WP2 (space group C2/m, no. 12), -0.75% uniaxial strain parallel to [100]; PET-OMat-S (machine-learned potential); strain-induced change in total energy 0.766 meV/atom; uniaxial stress σ (positive in tension) -2.246 GPa
Nb5N6 (space group P63/mcm), -1.6% biaxial strain in the (10-10) plane; GGA-PBE (remark: doubtful); strain-induced change in total energy 10.23 meV/atom
Cd2InGaO5 (space group P63/mmc), +1.6% biaxial strain in the (10-10) plane, other dimensions held; GGA-PBE; strain-induced change in total energy 5.709 meV/atom; ⟨σ_∥⟩ (tension positive) 4.191 GPa
Si2N2O (space group Cmc21), -1.2% uniaxial strain along [010]; PET-OMat-S (machine-learned potential); strain-induced change in total energy 1.105 meV/atom; uniaxial stress σ (positive in tension) -2.524 GPa
tetragonal perovskite BaTiO3, -3% uniaxial strain parallel to [001]; GGA-PBE; strain-induced change in total energy 2.657 meV/atom; uniaxial stress σ (positive in tension) -2.075 GPa
In4GaAs2Sb3 (space group Cm), +0.75% biaxial strain in the (100) plane; PET-OMAD-S (machine-learned potential); strain-induced change in total energy 0.901 meV/atom; ⟨σ_∥⟩ (tension positive) 0.617 GPa
HgIn (space group R-3m), +1.2% biaxial strain in the (0001) plane; r2SCAN+SOC (remark: doubtful); strain-induced change in total energy 0.659 meV/atom
CdI2-type MgBr2 (space group P-3m1), +1% biaxial strain in the (0001) plane; PET-MAD-S 1.6+D3(BJ) (machine-learned potential); strain-induced change in total energy 1.283 meV/atom; ⟨σ_∥⟩ (tension positive) 0.762 GPa
ZB InAs, +1% uniaxial strain parallel to [001]; PET-OMAD-S (machine-learned potential); strain-induced change in total energy 0.427 meV/atom; uniaxial stress σ (positive in tension) 0.480 GPa
Fe2CoPdNi4 (space group C2/m, no. 12), uniaxial ε_[010] = +1.5%, ε_⊥ = 0; EAM (force field); strain-induced change in total energy 1.489 meV/atom; uniaxial stress σ (positive in tension) 2.692 GPa
cubic SrF2, ε_biax = +1% in the (110) plane; PBE+D3(BJ)+SOC; strain-induced change in total energy 1.363 meV/atom; ⟨σ_∥⟩ (tension positive) 1.310 GPa
theta-Al2O3, uniaxial ε_[010] = +4.5%, ε_⊥ = 0; PET-OMAD-S+D3(BJ) (machine-learned potential); strain-induced change in total energy 21.76 meV/atom; uniaxial stress σ (positive in tension) 15.73 GPa
Ag3Cu3AlSn (space group Pm, no. 6), ε_biax = +2.4% in the (001) plane; MACE-MPA-0 (machine-learned potential); strain-induced change in total energy 3.043 meV/atom; ⟨σ_∥⟩ (tension positive) 1.411 GPa
paraelectric hexagonal YMnO3, ε_biax = -1% in the (10-10) plane; PET-OMat-S (machine-learned potential); strain-induced change in total energy 1.988 meV/atom; ⟨σ_∥⟩ (tension positive) -2.483 GPa
wurtzite GaN, +2.4% biaxial (11-20) strain at constant perpendicular cell length; PET-MAD-S 1.6+D3(BJ) (machine-learned potential); strain-induced change in total energy 18.06 meV/atom; ⟨σ_∥⟩ (tension positive) 10.16 GPa
AgO4I (space group I-42m, no. 121), ε_biax = +0.8% in the (001) plane; PBE+D3(BJ); strain-induced change in total energy 0.375 meV/atom; ⟨σ_∥⟩ (tension positive) 0.507 GPa
In3P2As (space group Imm2, no. 44), +4.5% uniaxial strain parallel to [100]; GGA-PBE; strain-induced change in total energy 12.29 meV/atom; uniaxial stress σ (positive in tension) 3.158 GPa
GeSi2N4 (space group R3m, no. 160), +2.4% uniaxial strain parallel to [1-100]; GFN1-xTB (tight binding); strain-induced change in total energy 6.661 meV/atom; uniaxial stress σ (positive in tension) 9.253 GPa
sphalerite ZnTe, ε_biax = +0.8% in the (001) plane; GGA-PBEsol; strain-induced change in total energy 0.634 meV/atom; ⟨σ_∥⟩ (tension positive) 0.517 GPa
Ti2Rh3Co3 (space group P-4m2, no. 115), +1.5% biaxial (001) strain at constant perpendicular cell length; CHGNet 0.3.0 (machine-learned potential); strain-induced change in total energy 7.030 meV/atom; ⟨σ_∥⟩ (tension positive) 5.540 GPa
NbReGe2Si2 (space group Cm, no. 8), +1% biaxial (001) strain at constant perpendicular cell length; MACE-MPA-0 (machine-learned potential); strain-induced change in total energy 3.476 meV/atom; ⟨σ_∥⟩ (tension positive) 3.697 GPa
MgAgP (space group Pnma, no. 62), ε_biax = +1.5% in the (001) plane; GGA-PBE; strain-induced change in total energy 2.169 meV/atom; ⟨σ_∥⟩ (tension positive) 1.293 GPa
Sn4S7Se (space group P3m1, no. 156), +4.5% uniaxial strain parallel to [0001]; PET-OMat-S+D3(BJ) (machine-learned potential); strain-induced change in total energy 3.367 meV/atom; uniaxial stress σ (positive in tension) 1.089 GPa
MgZn2O3 (space group Cm), +1.2% biaxial strain in the (100) plane; MACE-MPA-0 (machine-learned potential); strain-induced change in total energy 1.892 meV/atom; ⟨σ_∥⟩ (tension positive) 2.036 GPa